Simulation summary

[GGA-PBEsol] K2CaSnGeS4 (space group Cm): average distance d_avg from Sn to the 3 nearest atoms = 2.588 Å, average distance d_avg from Ge to the 3 nearest atoms = 2.424 Å
[r2SCAN+rVV10] SnGe3O4 (space group P1): average distance d_avg from Sn to the 3 nearest atoms = 2.159 Å
[HSE] SnGeO2 (space group P21): average distance d_avg from Sn to the 3 nearest atoms = 2.180 Å, average distance d_avg from Ge to the 3 nearest atoms = 1.930 Å
[r²SCAN] Sn2Cd2SeTe3 (space group Pm): average distance d_avg from Sn to the 3 nearest atoms = 3.007 Å